Calculated properties

Mg$_{4}$IrPtIn$_{2}$ (P$\bar{6}$m2); r2SCAN; volume per atom: 19.4 Å³ per atom
Zr$_{3}$FeN (Cmcm); PBEsol; volume per atom: 15.6 Å³ per atom
Li2AgPSe4 (I-42m); PBEsol+D3(BJ); volume per atom: 21.6 Å³ per atom
Ca$_{4}$Pt$_{3}$ (R$\bar{3}$m); MS-B86bl; volume per atom: 24.7 Å³ per atom
CaMg2SbAs (P3m1); HSE06; volume per atom: 25.8 Å³ per atom
BaCaCdPAs (Cmc2$_{1}$); HSE06; volume per atom: 27.7 Å³ per atom
ordered In$_{0.4}$Ga$_{0.6}$Sb (I$\bar{4}$m2); HSE06; volume per atom: 31.3 Å³ per atom
In$_{2}$TaNbO$_{8}$ (C2); MACE-MPA-0 (machine-learned potential); volume per atom: 12.6 Å³ per atom
Fe$_{4}$PtPd$_{2}$Ni$_{3}$ (P4mm); PET-OMat-S (machine-learned potential); volume per atom: 12.7 Å³ per atom
CsPbI2Cl (Pmn21); PBEsol; volume per atom: 40.1 Å³ per atom
SrZrAs$_{2}$O$_{8}$ (C2/m); MACE-MPA-0 (machine-learned potential); volume per atom: 15.9 Å³ per atom
Fe$_{2}$Co$_{2}$PtNi (P$\bar{3}$m1); PET-OMat-S (machine-learned potential); volume per atom: 12.2 Å³ per atom
Au6Sn3Bi (Cmc21); r2SCAN; volume per atom: 23.0 Å³ per atom
ZrMn$_{6}$AlIn$_{5}$ (P$\bar{6}$m2); PET-OMat-S (machine-learned potential); volume per atom: 17.3 Å³ per atom
Ba5Se3STe (Cm); PET-OMAD-S (machine-learned potential); volume per atom: 35.9 Å³ per atom
BaCa$_{3}$Zn$_{2}$N$_{2}$Sb$_{2}$ (Pm); MACE-MPA-0 (machine-learned potential); volume per atom: 23.8 Å³ per atom
Hf2BN (Cmcm); PET-OMat-S (machine-learned potential); volume per atom: 12.3 Å³ per atom
Li2CdTl (F-43m); PBEsol; volume per atom: 19.0 Å³ per atom
Rh3NiAl6 (P3m1); PBEsol; volume per atom: 14.8 Å³ per atom
FeCoPt$_{6}$ (Fm$\bar{3}$m); HISS; volume per atom: 14.6 Å³ per atom
Li$_{2}$CaAg$_{2}$As$_{2}$ (R$\bar{3}$m); PBEsol; volume per atom: 18.1 Å³ per atom
Fr$_{3}$KBrCl$_{3}$ (Amm2); HSE06; volume per atom: 44.2 Å³ per atom
Ba$_{3}$NiO$_{4}$ (R$\bar{3}$c); PET-OMat-S (machine-learned potential); volume per atom: 19.2 Å³ per atom
Mo$_{5}$CuAl$_{2}$ (P$\bar{4}$m2); PBEsol; volume per atom: 14.7 Å³ per atom
TaNbCo$_{3}$Al$_{3}$ (P4mm); PET-OMat-S (machine-learned potential); volume per atom: 14.1 Å³ per atom
La$_{4}$YSe$_{5}$ (I4/mmm); r²SCAN+rVV10; volume per atom: 27.3 Å³ per atom
AuSnAs (C2); MACE-MPA-0 (machine-learned potential); volume per atom: 26.4 Å³ per atom
VRu$_{3}$Ge$_{2}$ (P4/mmm); PET-OMat-S (machine-learned potential); volume per atom: 13.9 Å³ per atom
Sr$_{2}$PdGa$_{3}$ (P$\bar{6}$m2); PBEsol; volume per atom: 24.5 Å³ per atom
CaTaIr (P4/nmm); r2SCAN; volume per atom: 23.5 Å³ per atom
TaAl (P6$_{3}$/mmc); PBEsol; volume per atom: 16.8 Å³ per atom
ordered Mo$_{0.5}$W$_{0.5}$Pt (C2/m); EAM (force field); volume per atom: 16.4 Å³ per atom